Computed values

IrO₂/AlN/IrO₂ stack in short circuit ((0001)-oriented wurtzite film, O-terminated (101) electrodes), 8 cation planes thick, rutile IrO2 strained to fit the film, single domain, polarized from bottom to top, with one N vacancy in the outermost layer at the bottom interface, one per 50 Å², neutral cell by r2SCAN+rVV10 (remark: not checked against measurements; an electrode reconstructed) → d(vacancy–nearest O) after relaxation 2.06 Å, d(vacancy–nearest N) after relaxation 2.48 Å, d(vacancy–nearest Ir) after relaxation 1.92 Å, d(vacancy–nearest Al) after relaxation 2.19 Å